Computed values

MACE-MPA-0 (machine-learned potential) gives CdHgSeTe [I-4m2, #119] a VRH shear modulus G of 13.19 GPa, a Hill-averaged Young's modulus of 35.28 GPa, an elastic tensor component C11 of 59.04 GPa, an elastic tensor component C12 of 19.12 GPa, an elastic tensor component C13 of 31.24 GPa and an elastic tensor component C33 of 44.77 GPa.
MACE-MPA-0 (machine-learned potential) predicts that HgSiNAs [P3m1, #156] has a VRH shear modulus G of 17.26 GPa, a Hill-averaged Young's modulus of 48.56 GPa, an elastic tensor component C11 of 137.2 GPa, an elastic tensor component C12 of 65.63 GPa, an elastic tensor component C13 of 51.71 GPa and an elastic tensor component C33 of 166.1 GPa.
Measurements on BP (F-43m) find a shear modulus of 136 GPa and a Young's modulus of 324 GPa. GFN1-xTB (tight binding) predicts that BP (boron monophosphide) [P63/mmc, #194] has a VRH shear modulus G of 39.30 GPa, a Hill-averaged Young's modulus of 100.6 GPa, an elastic tensor component C11 of 415.5 GPa, an elastic tensor component C12 of 158.8 GPa and an elastic tensor component C13 of 2.44 GPa.
GGA-PBEsol gives Sr3BPO3 [P63/mmc, #194] a VRH shear modulus G of 40.18 GPa, a Hill-averaged Young's modulus of 98.55 GPa, an elastic tensor component C11 of 143.5 GPa, an elastic tensor component C12 of 38.52 GPa and an elastic tensor component C13 of 29.47 GPa.
PET-OMat-S (machine-learned potential) predicts that PdAs2O6 (palladium(II) metaarsenate) [P-31m, #162] (on the lattice of NiAs2O6) has a VRH shear modulus G of 78.88 GPa, a Hill-averaged Young's modulus of 209.9 GPa, an elastic tensor component C11 of 390.0 GPa, an elastic tensor component C12 of 192.2 GPa, an elastic tensor component C13 of 134.4 GPa and an elastic tensor component C33 of 238.5 GPa.
GGA-PBEsol gives W2MoSi6 [C222, #21] a VRH shear modulus G of 158.6 GPa, a Hill-averaged Young's modulus of 386.9 GPa, a Poisson's ratio (Hill) of 0.220, a v_L (polycrystal) of 7.098 km/s, a v_t (polycrystal) of 4.252 km/s and a Debye characteristic temperature from elastic data of 591.2 K.
SevenNet-0 (machine-learned potential) gives Fe3NiB4 [Pmn21, #31] a VRH shear modulus G of 81.49 GPa and a Hill-averaged Young's modulus of 220.1 GPa.
GFN1-xTB (tight binding) predicts that Al6P4SbAs [Pm, #6] has a VRH shear modulus G of 31.16 GPa and a Hill-averaged Young's modulus of 81.12 GPa.